DFT results

Compound  Case  Functional  VBM depth below vacuum [eV]
PdSeO<sub>3</sub>  two-dimensional crystal  DFT (PBE)  5.26